Computed values

- splitting of a free CH3CHF molecule into neutral CH3CH and F fragments, parent molecule: 1-fluoroethyl radical: PBE0-D3(BJ)//ωB97X-D3(BJ) (remark: not checked against measurements; a ground state's spin is unsure) 0 K bond dissociation energy 5.16 eV
- splitting of a free BCl(NH2) molecule into neutral B(NH2) and Cl fragments: ωB97M-V//ωB97X-D3(BJ) (remark: not checked against measurements) 0 K bond dissociation energy 3.62 eV
- the gas-phase dissociation ZrCpBr2 → ZrCpBr + Br: r2SCAN-D4//ωB97X-D3(BJ) (remark: not checked against measurements) 0 K bond dissociation energy 4.47 eV
- the gas-phase dissociation Se(OMe) → Se + OCH3: B2GP-PLYP-D3(BJ)//ωB97X-D3(BJ) (remark: not checked against measurements) 0 K bond dissociation energy 2.36 eV